Computed values

compound & symmetry & method & K$_{0}$ [GPa] & measured \\
\hline
La$_{2}$InSi$_{2}$ & P4/mbm & r²SCAN+rVV10 & 65 & - \\
Pb$_{3}$GeTe$_{4}$ & P4/mmm & r²SCAN+rVV10 & 46 & - \\
ScNbNi$_{2}$Sn$_{2}$ & R3m & r²SCAN+rVV10 & 133 & - \\
CsDySiS$_{4}$ & P2$_{1}$2$_{1}$2$_{1}$ & r²SCAN & 26 & - \\
TiWP2 & Imm2 & r²SCAN & 196 & - \\
Cu$_{2}$Ga$_{2}$Te$_{3}$S & C2 & r²SCAN+rVV10 & 64 & - \\
MgBeSn$_{2}$P$_{4}$ & I-4 & r²SCAN & 70 & - \\
Fe$_{8}$Al$_{3}$ & C2/m & r²SCAN & 149 & - \\
Y$_{2}$AlSe & Cmcm & r²SCAN & 74 & - \\
Sn(SCN)F & Pnma & r²SCAN+rVV10 & 18 & - \\
tetragonal rutile tin dioxide & - & r²SCAN & 208 & bulk modulus 212.3 GPa (adiabatic) \\
Al$_{2}$TeSe$_{4}$ & I4/m & r²SCAN+rVV10 & 27 & - \\